First-principles data

Ni2DyGe2 [I4/mmm, no. 139] | DFT-r2SCAN | unscreened Drude ħω_p 4.97 eV | minimum unscreened plasma energy over polarizations 4.48 eV | lowest volume plasmon energy E<sub>p</sub> 16.64 eV | plasmonic quality factor −ε<sub>1</sub>/ε<sub>2</sub> at 633 nm 0.03 | solar absorptance of an opaque sample 44 % | visible light transmittance of a 10 nm film 40 %